Simulation summary

the Bethe-Salpeter equation for an X-ray absorption spectrum (on r2SCAN's bands) predicts that (SF3)(BF4) [F23, no. 196] (element: S) has a S K-edge XANES first-peak cross section (BSE) of 1.55 Mb.